Computed values

With MACE-MPA-0+D3(BJ) (machine-learned potential), we obtain for ScCuOS (space group R-3m) a bulk modulus of 127 GPa.
With DFT-PBEsol, we obtain for BaGaAlSe4 (space group P4/nbm) a bulk modulus of 30 GPa.
With PET-OMat-S (machine-learned potential), we obtain for LaAu3Ge (space group Cm) a bulk modulus of 86 GPa.
With DFT-HSE06, we obtain for K4CuAgSb2 (space group C2/m) a bulk modulus of 18 GPa.
Calculations on ScCu5 (space group F-43m) with PET-MAD-S 1.6 (machine-learned potential) yield a bulk modulus of 114 GPa.
Calculations on Y4Ag4SeS3Te4 (space group Pm) with DFT-PBEsol yield a bulk modulus of 64 GPa.
With SevenNet-0 (machine-learned potential), we obtain for Ga3AlP2Sb2 (space group R3m) a bulk modulus of 47 GPa.
With DFT-r2SCAN, we obtain for NaNbRhIn (space group F-43m) a bulk modulus of 131 GPa.